First-principles data

At the PBEsol level, YbGd<sub>2</sub>In<sub>3</sub> (P-3m1) shows a D<sub>calc</sub> of 8.830 g/cm^3, a mean nearest-neighbour distance of 3.226 Å, a cell parameter a of 5.280 Å, a cell length c of 6.481 Å, an average distance from Yb to its 8 nearest neighbors of 3.238 Å and an average distance from Gd to its 8 nearest neighbors of 3.235 Å.